| compound | space group | functional | remark | directionally averaged hole effective mass (harmonic mean) [m₀] |
|---|---|---|---|---|
| Sr4AsBiO | I4mm | r2SCAN-L | doubtful | 0.333 |
| ZnCuAgSiTe2Se2 | P1 | TASK | - | 0.462 |
| SnCa2GeTe4 | P2/m | GLLB-SC | - | 0.483 |
| Al4TeSe3At4 | P1 | TASK | doubtful | 0.728 |